Simulation summary

transition-state theory on ωB97M-V//r2SCAN+rVV10 run on aminated m-HfO2(001) with 3.8 bridging NH2/nm² and 3.8 bridging OH/nm², reaction O-H* + HfCl4 → O-HfCl3* + HCl, in-plane cell area 1.06 nm², pressure of the gas 10 Pa (remark: r2SCAN+rVV10 missed its lab check on sticking probabilities; the slab has a lower form) finished: Arrhenius activation energy referenced to the adsorbed state at 250 °C = 1.11 eV, log10 of the first-order rate constant for reaction of the adsorbed species, in s⁻¹, at 250 °C = 2.0, log10 of the reverse rate constant in s⁻¹ at 250 °C = 2.2, decadic logarithm of the reaction probability per incident molecule at 250 °C = 0.0
transition-state theory on optB88-vdW//r2SCAN+rVV10 run on bare Ru(0001), tris(acetylacetonato)rhodium adsorbed on a full inhibitor layer of aniline (bound by aniline → C6H6N* + ½ H2; 1.9 per nm²), less one molecule per cell,, 1.57 nm² cell, gas at 10 Pa (remark: not checked against measurements; with estimated vibrations) finished: log10(θ) at adsorption-desorption equilibrium for the intact molecule, 250 °C, reactions ignored = -2.7
transition-state theory on optB88-vdW//r2SCAN+rVV10 run on pristine Cu(111), reaction HfCl4 → HfCl3* + Cl* at a full inhibitor layer of isopropanol (bound by iPrOH → C3H7O* + ½ H2; 3.4 per nm²), less one molecule per cell,, in-plane cell area 1.48 nm², pressure of the gas 10 Pa (remark: not checked against measurements; a lower path may exist; with estimated vibrations) finished: Arrhenius activation energy referenced to the adsorbed state at 250 °C = 0.36 eV, log10 of the first-order rate constant for reaction of the adsorbed species, in s⁻¹, at 250 °C = 9.6, log10 of the reverse rate constant in s⁻¹ at 250 °C = 10.5, log10(forward TOF / s⁻¹) at 250 °C, without the back reaction = 3.8
optB88-vdW//r2SCAN+rVV10 run on clean TiN (100) facet, reaction LaCp3 → La(C5H5)2* + C5H5* (LaCp3 = tris(cyclopentadienyl)lanthanum), 1.16 nm² periodic slab model (remark: r2SCAN+rVV10 missed its lab check on barriers; crowded by its periodic images; the path was followed in a higher electronic state) finished: barrier height measured from the adsorbed state = 0.47 eV, transition-state energy referenced to the reactants at infinite separation = -0.83 eV
transition-state theory on optB88-vdW//r2SCAN+rVV10 run on pristine W(110), reaction [C3H5O]* + Hf(NMe2)4 → NMe2* + [C3H5O]Hf(NMe2)3* (Hf(NMe2)4 = tetrakis(dimethylamido)hafnium) at a full inhibitor layer of acetone (bound by acetone → C3H5O* + ½ H2; 4.7 per nm²), less one molecule per cell,, in-plane cell area 1.48 nm², pressure of the gas 10 Pa (remark: not checked against measurements; an unconfirmed saddle; with estimated vibrations) finished: log10 of the first-order rate constant for reaction of the adsorbed species, in s⁻¹, at 250 °C = -7.1
transition-state theory on rev-vdW-DF2//r2SCAN+rVV10 run on a-SiO2 (4.1 OH/nm²), reaction O-H* + HfCp(NMe2)3 → O-Hf(C5H5)(NMe2)2* + HNMe2 (HfCp(NMe2)3 = (cyclopentadienyl)tris(dimethylamido)hafnium) at a full inhibitor layer of (dimethylamino)dimethyl(octyl)silane (bound by SiMe2(nOct)(NMe2) + H* → SiC10H23* + C2H7N; 2.8 per nm²), less one molecule per cell,, in-plane cell area 1.45 nm², pressure of the gas 10 Pa (remark: not checked against measurements; an unconfirmed saddle; one patch of a glass that a learned potential made; the reference layer relaxed to a lower form; the slab has a lower form; with estimated vibrations) finished: Arrhenius activation energy referenced to the adsorbed state at 250 °C = 1.12 eV, log10 of the first-order rate constant for reaction of the adsorbed species, in s⁻¹, at 250 °C = -1.6, log10 of the reverse rate constant in s⁻¹ at 250 °C = 6.6, decadic logarithm of the reaction probability per incident molecule at 250 °C = -14.3
HSE06-D3(BJ)//r2SCAN+rVV10 run on Si0.5Ge0.5(100)-2×1 surface with one hydrogen atom bonded to each end of every dimer, reaction Si3H8 → SiH(SiH3)2* + H* (opening one of the surface's Si-Ge bonds), 1.22 nm² periodic slab model (remark: not checked against measurements; one random arrangement of the alloy) finished: ΔE, separated reactants → adsorbed products = -0.68 eV
transition-state theory on r2SCAN+rVV10 run on a-Al2O3 (7.2 OH/nm²), reaction [C8H11O2Si]* + Mo(CO)6 → [C8H11O2Si]Mo(CO)5* + CO at a full inhibitor layer of trimethoxy(phenyl)silane (bound by SiPh(OMe)3 + H* → SiC8H11O2* + CH4O; 1.8 per nm²), less one molecule per cell,, in-plane cell area 1.11 nm², pressure of the gas 10 Pa (remark: not checked against measurements; one patch of a glass that a learned potential made; the slab has a lower form; with estimated vibrations) finished: log10 of the net turnover frequency in s⁻¹ at 150 °C, neglecting competing reactions = -8.7, log10 of the net turnover frequency in s⁻¹ at 250 °C, neglecting competing reactions = -7.1, log10 of the net turnover frequency in s⁻¹ at 350 °C, neglecting competing reactions = -6.1
transition-state theory on r2SCAN+rVV10 run on model ruthenium native oxide, disordered RuO2 on Ru(0001), OH density 3.8 per nm², reaction [C4H9S]* + HfCl4 → Cl* + [C4H9S]HfCl3 at a full inhibitor layer of butanethiol (bound by BuSH + OH* → C4H9S* + H2O; 3.8 per nm²), less one molecule per cell,, in-plane cell area 1.57 nm², pressure of the gas 10 Pa (remark: not checked against measurements; from a constrained structure, not a true saddle; its electronic state is in doubt; one patch of a glass that a learned potential made; the reference layer relaxed to a lower form; the separated products may be too high; with estimated vibrations) finished: log10 of the net turnover frequency in s⁻¹ at 150 °C, neglecting competing reactions = -16.9, log10 of the net turnover frequency in s⁻¹ at 250 °C, neglecting competing reactions = -9.7, log10 of the net turnover frequency in s⁻¹ at 350 °C, neglecting competing reactions = -5.9